With r2SCAN on HSE06 geometries, we obtain for a vacancy of Ge in rutile GeO2 [P42/mnm] (charge -2, spin 1, about Ci symmetry, nucleus: Ge with 6 O at 1.85 to 1.90 Å, 1.9 Å from the atom with the most spin, mean of 2 alike) (remark: the isotropic part lacks core polarization) a ⁷³Ge Fermi contact hyperfine interaction of 5.74 MHz and an anisotropic ⁷³Ge hyperfine coupling constant b (A∥ = a + 2b) of -0.13 MHz.
Calculations on interstitial H in zinc-blende SiGe [F-43m] (an ordered alloy, charge 0, spin 1/2, about C3v symmetry, nucleus: Ge with 4 Si at 2.38 to 2.41 Å and 1 H at 2.69 Å, 3.86 Å from the atom with the most spin, mean of 3 alike) with r2SCAN on HSE06 geometries (remark: this charge is never the stable one; probably depends on the cell's size; sensitive to the k-mesh; the isotropic part lacks core polarization) yield a ⁷³Ge Fermi contact hyperfine interaction of -4.09 MHz and an anisotropic ⁷³Ge hyperfine coupling constant b (A∥ = a + 2b) of -1.15 MHz.
With hybrid DFT (HSE06), we obtain for a nearest-neighbor V_Ge–V_Ge pair in Ge-I (at the measured lattice, charge -2, spin 1, about C2h symmetry, nucleus: Ge with 4 Ge at 2.45 to 2.49 Å, 2.49 Å from the atom with the most spin, mean of 4 alike) (remark: the ground state is unsure; probably depends on the cell's size; the isotropic part lacks core polarization) a ⁷³Ge Fermi contact hyperfine interaction of -4.38 MHz and an anisotropic ⁷³Ge hyperfine coupling constant b (A∥ = a + 2b) of -0.68 MHz.
With r2SCAN on HSE06 geometries, we obtain for a nearest-neighbor Ge_Si–V_Si pair in beta-Si3N4 (charge -1, spin 1/2, about C1 symmetry, nucleus: Ge with 4 N at 1.80 to 1.87 Å, part of the defect, 3.73 Å from the atom with the most spin) (remark: the isotropic part lacks core polarization) a ⁷³Ge Fermi contact hyperfine interaction of -0.05 MHz and an anisotropic ⁷³Ge hyperfine coupling constant b (A∥ = a + 2b) of -0.05 MHz.
Calculations on a nearest-neighbor Ge_Si–P_Si pair in α-quartz SiO2 (charge 0, spin 1/2, about C1 symmetry, nucleus: Ge with 4 O at 1.78 to 2.12 Å, part of the defect and with the most spin) with r2SCAN on HSE06 geometries (remark: this charge is never the stable one; the isotropic part lacks core polarization) yield a ⁷³Ge Fermi contact hyperfine interaction of -866 MHz and an anisotropic ⁷³Ge hyperfine coupling constant b (A∥ = a + 2b) of -15.1 MHz.
With DD-PBE0 on HSE06 geometries, we obtain for a nearest-neighbor Ge_Si–N_Si pair in diamond cubic Si (charge 0, spin 1/2, about C3v symmetry, nucleus: Ge with 3 Si at 2.37 Å, part of the defect and with the most spin) (remark: sensitive to the k-mesh; the isotropic part lacks core polarization) a ⁷³Ge Fermi contact hyperfine interaction of -82.4 MHz and an anisotropic ⁷³Ge hyperfine coupling constant b (A∥ = a + 2b) of -22.6 MHz.
Calculations on a nearest-neighbor Ge_Ga–V_Ga pair in wurtzite GaN (charge -1, spin 1/2, about Cs symmetry, nucleus: Ge with 4 N at 1.79 to 1.91 Å, part of the defect, 5.12 Å from the atom with the most spin) with r2SCAN on HSE06 geometries (remark: the isotropic part lacks core polarization) yield a ⁷³Ge Fermi contact hyperfine interaction of 0.14 MHz and an anisotropic ⁷³Ge hyperfine coupling constant b (A∥ = a + 2b) of -0.04 MHz.
Calculations on a nearest-neighbor Ge_Si–H_i pair in 4H-SiC (4H polytype, charge 0, spin 1/2, on the quasi-cubic site of Si, about Cs symmetry, nucleus: Ge with 4 C at 1.95 to 1.96 Å, part of the defect, 2.5 Å from the atom with the most spin) with PBEsol on HSE06 geometries (remark: this charge is never the stable one; the isotropic part lacks core polarization) yield a ⁷³Ge Fermi contact hyperfine interaction of -5.38 MHz and an anisotropic ⁷³Ge hyperfine coupling constant b (A∥ = a + 2b) of -0.37 MHz.